At the TASK level, the Y$_\text{Hf}$ defect in a sheet of HfTeSe$_{4}$ (25% Y) shows a work function of 6.03 eV.

At the r²SCAN level, the (1 1 0) B2 AlY surface (15.1 Å film) shows a density of states within about 0.2 eV of the Fermi level of 0.433 states/eV per atom.

At the r²SCAN level, Co$_{3}$Cu (#166) shows a density of states within about 0.2 eV of the Fermi level of 0.687 states/eV per atom, a mean Fermi velocity of 4.201 10⁵ m/s, a spin polarisation near the Fermi level of -61.73 % and a largest spin moment on one atom of 1.905 μB.

According to HSEsol, the neutral V$_\text{Pt}$ defect (next to 10 Pt and 2 Te) in Pt$_{8}$Te (#139) (27-atom cell) has a density of states within about 0.4 eV of the Fermi level of 0.665 states/eV per atom.

According to vdW-DF2, a (11-20)-oriented slab of SrCu$_{3}$ (about 10 Å thick, with Au for the outermost Cu) has a calculated band gap of 0.00 eV.

At the GGA-PBEsol level, the (0 0 1) Co$_{5}$Pt$_{2}$ surface (#12) (17.1 Å film) shows a calculated band gap of 0.00 eV.

At the GGA-PBEsol level, Mn substituting for Al (next to 1 C and 3 N) in Al8C3N4 (R-3m) (1 in 24) shows a density of states within about 0.4 eV of the Fermi level of 0.108 states/eV per atom, a spin polarisation near the Fermi level of 61.63 % and a largest spin moment on one atom of 2.688 μB.

At the r2SCAN+SOC level, the neutral H$_\text{i}$ defect in ordered In$_{0.4}$Ga$_{0.4}$Al$_{0.2}$N (#119) (50-atom cell) shows a calculated widest gap near the Fermi level of 1.174 eV and a calculated gap between filled and empty levels of 0.000 eV.

According to HSE06, a (010)-oriented slab of ScZrZn$_{3}$ (about 13 Å thick (on the ordered crystal's own axes), with Lu for the outermost Sc) has a density of states within about 0.2 eV of the Fermi level of 0.464 states/eV per atom.

At the GGA-PBEsol level, the neutral V$_\text{Ni}$ defect (next to 2 Fe, 2 Mn and 8 Ni) in Mn$_{2}$FePt$_{2}$Ni$_{7}$ (#65) (24-atom cell, from the pure elements) shows a formation energy of 2.06 eV.

At the GGA-PBEsol level, the (1 0 0) Rb$_{2}$MgCl$_{2}$I$_{2}$ surface (#139) (5.1 Å film) shows a surface energy of 0.17 J/m2.

At the LDA level, a 2D sheet of Hf$_{2}$ZrSe$_{4}$Te$_{2}$ (#8) (1 layer) shows a density of states within about 0.2 eV of the Fermi level of 0.165 states/eV per atom.